DFT results

crystal  space group  system  theory  remark  result
LuPtGa  Pnma  r2SCAN structure, axes b < a < c  HSE06 + Boltzmann transport with a constant relaxation time  the same calculation in r2SCAN missed its lab check on Hall coefficients for a constant mean free path; a component's sign depends on the scattering that is assumed; so anisotropic that a polycrystal's value can lie far from the mean  ordinary weak-field Hall coefficient at 295 K (negative if electron-like) (field along a) 5.17 ×10⁻¹⁰ m³/C; ordinary weak-field Hall coefficient at 295 K (negative if electron-like) (field along b) 2.45 ×10⁻¹⁰ m³/C; ordinary weak-field Hall coefficient at 295 K (negative if electron-like) (field along c) 1.02 ×10⁻¹⁰ m³/C; ordinary weak-field Hall coefficient at 295 K (negative if electron-like) (averaged over directions) 2.88 ×10⁻¹⁰ m³/C
amorphous oxide with a metal composition of In:Ga:Zn = 5:1:6  -  O atom (bonded to 3 In; 3.16 Å from the defect) at an O vacancy (charge 0; the missing O was bonded to 2 In and 2 Zn; nearest metals In at 1.4 Å, Zn at 2.2 Å, Zn at 2.6 Å, Zn at 2.6 Å and In at 2.7 Å)  LAK on r²SCAN geometries  such values missed their lab check; a learned potential made the glass  quadrupole coupling C_Q of ¹⁷O 4.37 MHz
hydroxylated bixbyite In2O3(111), with 3.4 bridging OH per nm², after adsorbing 3.4 HF per nm²  -  removal of one surface atom as H2O(g), 1.78 nm² cell  RPBE//r²SCAN+rVV10  not checked against measurements; a rebuilt layer, which a real surface needn't reach; an upper bound  removal energy (at the easiest site found, with any ligands taken from the surface) 0.74 eV
wurtzite ZnO with La on 8.33% of the cation sites and compensating vacancies on 4.17% of the cation sites  -  stress-free, one quasi-random Zn42La4O48 cell  HSE  not checked against measurements  lattice constant a 3.271 Å; lattice constant c 5.318 Å
interstitial H near the Si$_{0.5}$Ge$_{0.5}$/Si(001) heterointerface, Si$_{0.5}$Ge$_{0.5}$ coherent with the Si substrate  -  interface 1, 1.4 Å deep in Si, 2 bonded Si neighbours when charged +1, 1 when charged -1  HSE  one site in one model; this method missed its lab check  isotropic Si-29 hyperfine coupling of the atom with the most spin (charge state 0) -107.4 MHz
SiBr$_4$⁺ → SiBr$_3$⁺ + Br (gas phase)  -  -  ωB97M-V//ωB97X-D3(BJ)  not checked against measurements  dissociation energy at 0 K 0.98 eV
low-k organosilicate glass (SiCOH) with a 1:3 CH3:Si ratio (Si$_{30}$C$_{10}$O$_{55}$H$_{30}$ supercell)  -  one H2 molecule  transition-state theory on r²SCAN+rVV10  not checked against measurements; the glass is a bond-switching model; uncertain by an order of magnitude or more; a real film may be far more permeable; in some cells the gas only turns or shifts at the saddle, or the top is approximate, as no saddle converged  log10 of the permeability in mol/(m s Pa) (dilute gas, 25 °C, median over 5 cells) -16.0; log10 of the permeability in mol/(m s Pa) (dilute gas, 200 °C, median over 5 cells) -14.6; log10 of the permeability in mol/(m s Pa) (dilute gas, 400 °C, median over 5 cells) -13.9
MoSi$_2$  No. 139  freestanding 0.78-nm-thick (001)-oriented thin film, 6-atomic-layer slab, both surfaces Si-terminated, unrelaxed spacing of 1.29 Å to the subsurface Mo layer, ordered H adlayer (9.7 atoms/nm²) on the top surface, T = 300 K, transport along [110]  RPBE on rescaled r²SCAN geometries  not checked against measurements  ballistic conductance per width (Fermi level shifted by -0.2 eV) 4.57 G₀/nm; ballistic conductance per width (Fermi level shifted by -0.1 eV) 4.88 G₀/nm; ballistic conductance per width (Fermi level shifted by +0.1 eV) 6.83 G₀/nm; ballistic conductance per width (Fermi level shifted by +0.2 eV) 5.60 G₀/nm
Sn–O bond cleavage in Sn(OH)$_2$F-OSn(OH)$_3$ (a cluster model of SnO$_2$) by OH⁻ in aqueous solution  -  with 3 extra water molecules treated explicitly, 1 mol L⁻¹ etchant, via hydrolysis  ωB97M-V/SMD//B3LYP-D4  this method missed its lab check; includes the metal's uptake of water; the metal may hold too few waters; forms with a further bridge, which can be much lower, were left out  Gibbs energy of the reactant complex relative to the separated reactants (25 °C) -157.3 kJ/mol; Gibbs energy of the transition state relative to the separated reactants (Sn-O breaks, 25 °C) -109.3 kJ/mol; Gibbs energy of the product complex relative to the separated reactants (25 °C) -134.8 kJ/mol
pseudomorphic Ru on bare TiN(100)  -  2 monolayers  r²SCAN+rVV10  -  work function 4.83 eV; shortest distance from the first layer to substrate N 2.02 Å; Bader charge per atom of the first layer -0.08 e; magnitude of the top layer's Hirshfeld spin moment per atom 1.05 μB; top layer's d-band centre relative to the Fermi level -1.38 eV
Y$_3$Al$_5$O$_{12}$ garnet  -  Si$_\text{Y}$ center  r²SCAN with HSE06 band edges  a charge may not be stable; such peaks were too low in GaN; this method missed its lab check on levels  emission peak if radiative (hole capture at charge 0) 2.34 eV
fluorinated wurtzite ZnO(10-10), with 11.9 F per nm²  -  band of the Zn-F stretch of F bonded to two Zn (mixed with the antisymmetric Zn-F stretch of F bonded to two Zn; antisymmetric Zn-F stretch of F bonded to three Zn; one mode per cell), 1.3 nm² cell  rev-vdW-DF2  -  mean length of the stretching bonds 1.958 Å
SiHCl$_3$ on the siloxane-terminated α-quartz SiO$_2$(0001) surface  -  molecular adsorption, coverage 0.70 nm⁻²  RPBE-D3//r²SCAN+rVV10  not checked against measurements  adsorption energy (negative if bound) -0.34 eV
amorphous oxide with a metal composition of In:Ga:Zn = 3:1:1  -  In atom (bonded to 5 O; 3.17 Å from the defect) at an O vacancy holding one H (charge +1; as H on metal; the missing O was bonded to 3 In and 1 Ga; nearest metals Ga at 1.7 Å, In at 2.3 Å, In at 2.6 Å, In at 2.7 Å and In at 3.3 Å)  LAK on r²SCAN geometries  such values missed their lab check, which had only other elements; a learned potential made the glass  quadrupole coupling C_Q of ¹¹⁵In 227 MHz
2H-AlN  -  Si$_\text{Al}$–N$_\text{i}$ complex, global-minimum configuration found for each charge state  r²SCAN  the pair may not be bound; not checked against measurements  transition level above valence band (+2/+1) 0.79 eV; pressure coefficient of the transition level's height above the valence band (+2/+1) -13 meV/GPa; pressure coefficient of the transition level's depth below the conduction band (+2/+1) 55 meV/GPa
silicon-rich hydrogenated amorphous silicon nitride (SiN:H) with 13% H (modelled as Si52N56H16)  -  reaction Si-N + H2O → Si-OH + H-N of one molecule with one Si-N bond, at one 1.75 Å bond picked as typical, with the attacked Si bonded to 1 H and 3 N, and the leaving N to 3 Si at angles of 108° and 125° to the bond  r²SCAN on r²SCAN+rVV10 geometries  barely checked against measurements; the glass is a bond-switching model; probably about 0.2 eV too low, to judge by coupled cluster on molecules; the attacked bond doesn't fully break  transition-state energy (relative to the free gas and the empty glass) 1.49 eV
single W atom on unsupported pristine trigonal-prismatic (1H) monolayer WSe$_2$ at 2% equibiaxial tensile strain  -  -  r²SCAN+rVV10  this method missed its lab check; a lower state that displaces an atom of the sheet isn't counted  binding energy (at its deepest site, against the free atom, positive if bound) 4.00 eV; energy relative to bulk W (at its deepest site) 4.35 eV
non-crystalline Ga$_2$O$_3$  -  reaction Ga-O + H2O → Ga-OH + H-O of one molecule with one Ga-O bond, attack on the Ga of an GaO5 unit at one 1.89 Å bond chosen for a low saddle point, leaving O shared by 3 Ga at 103° and 118° to that bond  PBE0-D3(BJ) on r²SCAN+rVV10 geometries  not checked against measurements; a learned potential made the glass; other bonds change too; the search is unsure in glasses with a metal  energy of the molecule beside the bond before it reacts (relative to the free gas and the empty glass) -0.58 eV
Pca2_1 Hf$_{0.5}$Zr$_{0.5}$O$_2$ (011) slab in vacuum (8 cation layers)  -  P ∥ c, alternating Hf/Zr planes, 1 H$_2$O(ads) per face and 1 H⁺ moved (P+ face → P− face) per 37 Å²  r²SCAN+rVV10  not checked against measurements  surface stress along the cell's 5.25 Å edge (positive if tensile) -0.39 N/m; surface stress perpendicular to the cell's 5.25 Å edge (positive if tensile) 1.84 N/m; magnitude of the shear surface stress along the cell's 5.25 Å edge 0.26 N/m
holmium-doped Hf$_{0.5}$Zr$_{0.5}$O$_2$, monoclinic P21/c polymorph, 6.25% cation-site substitution, 1.56% of O sites vacant as compensation  -  0 GPa, Hf$_{15}$Zr$_{15}$Ho$_2$O$_{63}$ quasirandom supercell, single configuration  LDA  -  mean static permittivity (at fixed strain) 18.0; lowest principal static permittivity (at fixed strain) 15.2; middle principal static permittivity (at fixed strain) 18.6; highest principal static permittivity (at fixed strain) 20.3
Ta$_2$N  No. 162  Au solute, element-rich limits at μ$_i$ = μ$_i$(pure element) or where a vacancy formation energy reaches zero, other compounds neglected  RPBE on r²SCAN geometries  the same calculation in r2SCAN missed its lab check  equilibrium activation energy of diffusion by Ta vacancies, from its most stable site (Ta-rich) 5.47 eV; equilibrium activation energy of diffusion by Ta vacancies, from its most stable site (N-rich) 4.29 eV
SiFI adsorbed on Ni/Si-terminated NiSi(111)  -  -  rev-vdW-DF2  the surface itself rearranges; an adsorbate has partly split  shortest bond from adsorbate Si to surface Ni 2.25 Å; shortest bond from adsorbate Si to surface Si 2.36 Å; shortest bond from adsorbate I to surface Si 2.56 Å; F-Si bond length within the adsorbate 1.62 Å; Si-I bond length within the adsorbate 3.04 Å
reduced-density amorphous InGaZnO$_4$ (ρ = 5.53 g cm⁻³)  -  Ga atom (bonded to 4 O at 1.84 to 1.87 Å) (the lower in coupling of 2 such), pristine, quenched model 4  r²SCAN  such values missed their lab check; a learned potential made the glass  quadrupole coupling C_Q of ⁷¹Ga -11.6 MHz; field-gradient asymmetry η 0.47
(10-14) NiCl$_2$ with one additional NiCl$_2$ unit  -  reaction Ni(PMe3)* + 2 Cl* → NiCl2(PMe3)(g) at the added Ni atom (originally bonded to 4 Cl), surface unit cell of 1.44 nm²  HSE06-D3(BJ)//r²SCAN+rVV10  not checked against measurements; a structure isn't fully relaxed; another spin state is close in energy  desorption energy of the etch product 2.25 eV
the gas-phase dissociation RuF3Cl → RuF2Cl + F  -  -  B2GP-PLYP-D3(BJ)//ωB97X-D3(BJ)  not checked against measurements; a ground state's spin is unsure  bond dissociation energy at 0 K 3.13 eV
bare Mo(110) surface  -  reaction MoO2Cl2 → MoO2Cl* + Cl* at a full inhibitor layer of trichloro(propyl)silane (bound by Si(nPr)Cl3 → SiC3H7* + 3 Cl*; 2.0 per nm²), 1.54 nm² surface unit cell  rev-vdW-DF2//r²SCAN+rVV10  not checked against measurements; the inhibitors move aside, over an unknown barrier; the top may be a constrained point on the way into the layer  transition-state energy (relative to the separated reactants) -0.53 eV
the reaction SiCl3F* → SiCl3* + F* on Si-terminated PtSi(011) (axes b < a < c)  -  -  r²SCAN+rVV10//rev-vdW-DF2  the same calculation in rev-vdW-DF2 missed its lab check  activation barrier from the adsorbed reactant 0.99 eV; energy of the transition state relative to the gas-phase reactant 0.57 eV
a Si dangling bond (backed by three O) near the interface of SiO2 on Si0.75Ge0.25(001) strained to Si  -  3.6 Å into the amorphous SiO2 from interface 2, total charge +1, reaction: Si-H + H on an anion → bare Si + H2  r²SCAN + transition-state theory with a kT/h prefactor  one path at one site in one model; the same calculation in HSE06 missed its lab check  log10 of the zero-point-corrected forward rate per second (at 125 °C) 6.6; log10 of the zero-point-corrected forward rate per second (at 400 °C) 9.4; log10 of the zero-point-corrected reverse rate per second (at 125 °C) 8.9; log10 of the zero-point-corrected reverse rate per second (at 400 °C) 10.7
amorphous oxide with a metal composition of In:Ga:Zn = 1:3:2  -  In atom (neighbours O at 2.12, 2.13, 2.14 and 2.16 Å; nearest metal Zn at 2.77 Å; 2.59 Å from the defect) at an O vacancy holding one H (charge 0; as H on metal; the missing O was bonded to 1 In, 1 Ga and 2 Zn; nearest metals Ga at 1.6 Å, Zn at 1.9 Å, In at 2.6 Å, Zn at 2.6 Å and Zn at 3.6 Å)  r²SCAN  a learned potential made the glass; it may ionize in a larger cell; this form is never the stable one in HSE06  net s spin on the atom (in its PAW sphere) 0.062 electrons; net p spin on the atom (in its PAW sphere) 0.047 electrons; net d spin on the atom (in its PAW sphere) 0.014 electrons
NH$_2$O⁻ attack on cluster-modeled low-k organosilicate (Si(OSiH$_3$)$_3$-CH$_3$) in water with Si-C bond rupture  -  associative pathway, 3 additional explicit waters, etchant concentration 1 mol/L  ωB97M-V/SMD//B3LYP-D4  this method missed its lab check; B3LYP-D4 and ωB97M-V disagree, so the saddle may be misplaced  Gibbs energy barrier at 25 °C (largest rise from the reactants or any minimum reached first) 121.7 kJ/mol; log10 of the Eyring rate per bond in s⁻¹ (25 °C, 1 mol/L of etchant) -8.5; log10 of the second-order Eyring rate constant per bond in L mol⁻¹ s⁻¹ (25 °C, dilute limit) -8.5
OH-terminated amorphous Al$_2$O$_3$ (7.2 OH nm⁻²)  -  isopropoxodimethylaluminium adsorbed on a full inhibitor layer of bis(dimethylamino)dimethylsilane (bound by SiMe2(NMe2)2 + H* → SiC4H12N* + C2H7N; 1.8 per nm²), supercell area 1.11 nm², p$_{gas}$ = 10 Pa  transition-state theory on ωB97M-V//r²SCAN+rVV10  not checked against measurements; one patch of a glass that a learned potential made; the slab has a lower form; with estimated vibrations  log10 of the equilibrium fractional coverage by the intact molecule, ignoring reactions (250 °C) 0.0
gas-phase dissociation Ta(OEt)⁻ → Ta⁻ + OEt  -  -  ωB97M-V//ωB97X-D3(BJ)  not checked against measurements; an atom's spin-orbit lowering may be too small; a structure keeps a stray imaginary mode  dissociation energy at 0 K 4.72 eV